First-principles data

Formula  Symmetry  System  Functional  Remark  Result  experiment
Cu₂HgSnTeSe₃  Cm  -  DFT-PBEsol  -  volume 25.4 Å³/atom  -
Pb₂CdO₂I₂  C2/m  -  DFT (LDA)  -  bulk modulus 35 GPa  -
Ti₃Mn₂Fe  P4/mmm  -  DFT-r2SCAN  doubtful  elastic constant C13 18.90 GPa; elastic constant C33 160.3 GPa; elastic constant C44 61.61 GPa; largest spin moment on one atom 2.026 μB; Poisson's ratio (Hill average) 0.122; longitudinal speed of sound in a polycrystal 5.000 km/s  -
FeCo₂AlC  P4/mmm  -  mBEEF  -  density of states within about 0.4 eV of the Fermi level 0.520 states/eV per atom; spin polarisation near the Fermi level -22.48 %; largest spin moment on one atom 2.094 μB  -
Sr₃Ag₂Mg₂P₄  P3̄m1  (101̄0) plane strained biaxially by +2%, remaining dimensions unchanged  DFT-r2SCAN  -  lowest optical phonon at the zone centre (negative if imaginary) 51.67 cm⁻¹  -
wurtzite silicon carbide  -  -  PET-OMAD-S (machine-learned potential)  -  mean lattice thermal conductivity at 300 K 491.1 W/(m K); lattice thermal conductivity across the c axis at 300 K 519.1 W/(m K); lattice thermal conductivity along the c axis at 300 K 435.1 W/(m K); mean lattice thermal conductivity at 300 K with a single isotope of each element 554.4 W/(m K)  SiC (6H, P63mc): thermal conductivity = 273 W/(m K) (single crystal, along c, 300 K, semi-insulating); SiC (α, P63mc): thermal conductivity = 490 W/(m K) (300 K), thermal conductivity = 490 W/(m K) (in the basal plane)
Nb₂CN  Pmmn  -  DFT-r2SCAN  -  density of states within about 0.2 eV of the Fermi level 0.388 states/eV per atom  -
Mg₂ThS₄  Cmmm  -  DFT-r2SCAN  without LO-TO splitting  top optical phonon 312 cm-1  -
HfSH₂  R3̄m  -  Hartree-Fock  -  calculated smallest direct gap 8.172 eV  -
Rb₂HfBr₆  I4/m  -  DFT-HSE06  -  calculated smallest direct gap 4.371 eV  -
HfMoInN  P3̄m1  -  DFT-r2SCAN  -  energy of formation -0.60 eV/atom  -
Hg2Zn3S2Te3  R3m  -  Stillinger-Weber (force field)  -  lowest optical phonon at the zone centre (negative if imaginary) 28.80 cm⁻¹  -
YCsO₂  P6₃/mmc  -  MACE-MPA-0 (machine-learned potential)  -  energy of formation -2.56 eV/atom  -
strontium hexafluorogermanate  R3̄  -  DFT-PBEsol  doubtful  volume 16.8 Å³/atom  -
LiAgPbSnS₂Se₂  P1  -  DFT-r2SCAN  -  volume 25.3 Å³/atom  -
hcp Fe  P63/mmc  +1.5% shear strain between [0001] and [1-100]  DFT-r2SCAN  -  density of states within about 0.2 eV of the Fermi level 1.151 states/eV per atom; mean Fermi velocity 3.814 10⁵ m/s; energy relative to the unstrained cell 1.258 meV/atom; shear stress 2.739 GPa  -
ScAlCl₆  C2  -  rVV10  -  calculated smallest direct gap 3.587 eV  -
Zn2GeSiAs4  I-4  -  optB88-vdW  doubtful: the gap is so narrow that the bands may be inverted  hole mass (harmonic mean over directions) 0.053 m_e  -
Mg2Zn3O5  I4/mmm  -  DFT-HSE06  doubtful: it includes the strain energy of another functional's geometry  energy of formation -1.97 eV/atom  -
ZrTiNi₂Cu₂In₂  P4̄m2  keeping the ZrTiPd₂Cu₂In₂ lattice  DFT-PBEsol  -  density of states within about 0.2 eV of the Fermi level 0.539 states/eV per atom  -
Zr₂PtPd  Cmmm  -  DFT-r2SCAN  -  density of states within about 0.2 eV of the Fermi level 1.013 states/eV per atom; mean Fermi velocity 4.542 10⁵ m/s  -
MgSnPbAs₂  Cm  -  DFT-HSE06  -  calculated band gap 0.00 eV  -
PtNiGeSi  Pmm2  pressurized to 5 GPa  SOGGA  -  volume 13.1 Å³/atom  -
molybdenum mononitride  P6₃/mmc  -  PBEsol+DMFT  -  largest lasting moment of a d shell in the paramagnet 0.062 μB; largest instantaneous moment of a d shell 1.668 μB; mass enhancement of the quasiparticles 1.112  -